Simulation summary

With r2SCAN+rVV10, we obtain for octafluorocyclobutane adsorbed on amorphous HfO2 with 6.7 F per nm² (coverage 0.84 per nm², intact) (remark: one small patch, and a learned potential made the glass; the surface is metastable, as it has a lower form) an energy cost of deforming the surface to its adsorbed geometry of 0.03 eV, an adsorbate strain energy (distortion/interaction analysis) of 0.04 eV, an interaction energy between the deformed adsorbate and the deformed surface of -0.79 eV and an E_ads,nl (nonlocal dispersion part of the adsorption energy) of -0.44 eV. Calculations on SiHCl3 on unpassivated AlN(10-10) (coverage 1.08 per nm², intact) with r2SCAN+rVV10 (remark: partly dissociated, with a bond stretched by over 18%; at best metastable, as a reacted form is lower in r2SCAN+rVV10) yield an energy cost of deforming the surface to its adsorbed geometry of 1.03 eV, an adsorbate strain energy (distortion/interaction analysis) of 3.45 eV, an interaction energy between the deformed adsorbate and the deformed surface of -7.50 eV, an E_ads,nl (nonlocal dispersion part of the adsorption energy) of -0.41 eV, a ZPE change on adsorption of 0.03 eV and a maximum adsorbate vibrational wavenumber (harmonic approximation) of 1572 cm⁻¹. Calculations on CF2 adsorbed on TiN(111) terminated by a complete F layer on the sites of the next N layer (coverage 1.08 per nm², intact) with r2SCAN+rVV10 (remark: an idealized termination; a bond of the surface opens) yield an energy cost of deforming the surface to its adsorbed geometry of 1.38 eV, an adsorbate strain energy (distortion/interaction analysis) of 0.01 eV, an interaction energy between the deformed adsorbate and the deformed surface of -1.72 eV, an E_ads,nl (nonlocal dispersion part of the adsorption energy) of -0.25 eV, a ZPE change on adsorption of 0.08 eV and a maximum adsorbate vibrational wavenumber (harmonic approximation) of 1158 cm⁻¹. Calculations on In(CH3)3/Au(111) (clean surface) (coverage 0.86 per nm², intact) with r2SCAN+rVV10 (remark: the real surface's reconstruction is left out; at best metastable, as a reacted form is lower in r2SCAN+rVV10) yield an energy cost of deforming the surface to its adsorbed geometry of 0.01 eV, an adsorbate strain energy (distortion/interaction analysis) of 0.32 eV, an interaction energy between the deformed adsorbate and the deformed surface of -1.44 eV and an E_ads,nl (nonlocal dispersion part of the adsorption energy) of -0.58 eV. Calculations on SiHCl3 on H-terminated Si(110), all top-layer Si dangling bonds capped by H (coverage 0.80 per nm², intact) with r2SCAN+rVV10 yield an energy cost of deforming the surface to its adsorbed geometry of 0.00 eV, an adsorbate strain energy (distortion/interaction analysis) of 0.00 eV, an interaction energy between the deformed adsorbate and the deformed surface of -0.28 eV, an E_ads,nl (nonlocal dispersion part of the adsorption energy) of -0.22 eV, a ZPE change on adsorption of 0.01 eV and a maximum adsorbate vibrational wavenumber (harmonic approximation) of 2300 cm⁻¹. With r2SCAN+rVV10, we obtain for MeOH adsorbed on hydroxylated monoclinic ZrO2(001), with 7.5 bridging OH per nm² (coverage 0.93 per nm², intact) an energy cost of deforming the surface to its adsorbed geometry of 0.29 eV, an adsorbate strain energy (distortion/interaction analysis) of 0.03 eV, an interaction energy between the deformed adsorbate and the deformed surface of -1.40 eV, an E_ads,nl (nonlocal dispersion part of the adsorption energy) of -0.22 eV, a ZPE change on adsorption of 0.08 eV and a maximum adsorbate vibrational wavenumber (harmonic approximation) of 3352 cm⁻¹. Calculations on Hf(NMe2)4 adsorbed on Ge(111), with one H on each top Ge atom (coverage 0.80 per nm², intact) with r2SCAN+rVV10 yield an energy cost of deforming the surface to its adsorbed geometry of 0.03 eV, an adsorbate strain energy (distortion/interaction analysis) of 0.05 eV, an interaction energy between the deformed adsorbate and the deformed surface of -0.66 eV and an E_ads,nl (nonlocal dispersion part of the adsorption energy) of -0.54 eV. With r2SCAN+rVV10, we obtain for RuCp2 adsorbed on fluorinated bixbyite In2O3(111), with 10.1 F per nm² (coverage 0.56 per nm², intact) (remark: the gap nearly closes, so it's sensitive to the cell and method; one of several forms of this termination) an energy cost of deforming the surface to its adsorbed geometry of 0.19 eV, an adsorbate strain energy (distortion/interaction analysis) of 0.02 eV, an interaction energy between the deformed adsorbate and the deformed surface of -1.15 eV and an E_ads,nl (nonlocal dispersion part of the adsorption energy) of -0.50 eV. With r2SCAN+rVV10, we obtain for HBr on an a-Ta2O5 surface with an OH density of 4.7 nm⁻² (coverage 0.79 per nm², intact) (remark: one small patch, and a learned potential made the glass; the surface is metastable, as it has a lower form; at best metastable, as a reacted form is lower in r2SCAN+rVV10) an energy cost of deforming the surface to its adsorbed geometry of 0.14 eV, an adsorbate strain energy (distortion/interaction analysis) of 0.04 eV, an interaction energy between the deformed adsorbate and the deformed surface of -0.66 eV, an E_ads,nl (nonlocal dispersion part of the adsorption energy) of -0.19 eV, a ZPE change on adsorption of 0.04 eV and a maximum adsorbate vibrational wavenumber (harmonic approximation) of 1960 cm⁻¹. Calculations on SiH2I2 on Si0.5Ge0.5(100) whose Si–Ge dimers carry OH on Si and H on Ge, alternating sides along the row (coverage 0.82 per nm², intact) with r2SCAN+rVV10 (remark: one random arrangement of the alloy; at best metastable, as a reacted form is lower in r2SCAN+rVV10) yield an energy cost of deforming the surface to its adsorbed geometry of 0.06 eV, an adsorbate strain energy (distortion/interaction analysis) of 0.03 eV, an interaction energy between the deformed adsorbate and the deformed surface of -0.64 eV, an E_ads,nl (nonlocal dispersion part of the adsorption energy) of -0.29 eV, a ZPE change on adsorption of 0.01 eV and a maximum adsorbate vibrational wavenumber (harmonic approximation) of 2293 cm⁻¹. With r2SCAN+rVV10, we obtain for CF2 on fluorinated α-Al2O3(1-102) with 8.2 nm⁻² terminal F and 8.2 nm⁻² bridging F (coverage 0.82 per nm², intact) (remark: the surface is metastable, as it has a lower form; a bond of the surface opens) an energy cost of deforming the surface to its adsorbed geometry of 0.82 eV, an adsorbate strain energy (distortion/interaction analysis) of 0.12 eV, an interaction energy between the deformed adsorbate and the deformed surface of -2.60 eV, an E_ads,nl (nonlocal dispersion part of the adsorption energy) of -0.14 eV, a ZPE change on adsorption of 0.11 eV and a maximum adsorbate vibrational wavenumber (harmonic approximation) of 1379 cm⁻¹. With r2SCAN+rVV10, we obtain for RuCp2 adsorbed on α-cristobalite SiO2(101) with 4.9 OCH3 per nm² (coverage 0.61 per nm², intact) (remark: distant slab atoms move, so it may depend on the cell's size) an energy cost of deforming the surface to its adsorbed geometry of 0.06 eV, an adsorbate strain energy (distortion/interaction analysis) of 0.00 eV, an interaction energy between the deformed adsorbate and the deformed surface of -0.61 eV and an E_ads,nl (nonlocal dispersion part of the adsorption energy) of -0.42 eV. Calculations on hydroxylated β-Ga2O3(010) (5.8 terminal + 5.8 bridging OH per nm²) with adsorbed CO2 (coverage 0.73 per nm², intact) with r2SCAN+rVV10 yield an energy cost of deforming the surface to its adsorbed geometry of 0.02 eV, an adsorbate strain energy (distortion/interaction analysis) of 0.00 eV, an interaction energy between the deformed adsorbate and the deformed surface of -0.44 eV, an E_ads,nl (nonlocal dispersion part of the adsorption energy) of -0.20 eV, a ZPE change on adsorption of 0.02 eV and a maximum adsorbate vibrational wavenumber (harmonic approximation) of 2403 cm⁻¹. With r2SCAN+rVV10, we obtain for SiF4 adsorbed on fluorinated rutile SnO2(110), with 4.7 terminal F and 4.7 bridging F per nm² (coverage 0.78 per nm², intact) an energy cost of deforming the surface to its adsorbed geometry of 0.01 eV, an adsorbate strain energy (distortion/interaction analysis) of 0.02 eV, an interaction energy between the deformed adsorbate and the deformed surface of -0.43 eV, an E_ads,nl (nonlocal dispersion part of the adsorption energy) of -0.20 eV, a ZPE change on adsorption of 0.02 eV and a maximum adsorbate vibrational wavenumber (harmonic approximation) of 1038 cm⁻¹. Calculations on EtSH adsorbed on GaN(10-10), with one F on each top Ga and one H on each top N (coverage 1.01 per nm², intact) with r2SCAN+rVV10 yield an energy cost of deforming the surface to its adsorbed geometry of 0.05 eV, an adsorbate strain energy (distortion/interaction analysis) of 0.02 eV, an interaction energy between the deformed adsorbate and the deformed surface of -0.82 eV and an E_ads,nl (nonlocal dispersion part of the adsorption energy) of -0.29 eV. Calculations on iPrOH adsorbed on bare GaAs(110) (coverage 0.74 per nm², intact) with r2SCAN+rVV10 yield an energy cost of deforming the surface to its adsorbed geometry of 0.14 eV, an adsorbate strain energy (distortion/interaction analysis) of 0.06 eV, an interaction energy between the deformed adsorbate and the deformed surface of -1.35 eV and an E_ads,nl (nonlocal dispersion part of the adsorption energy) of -0.26 eV.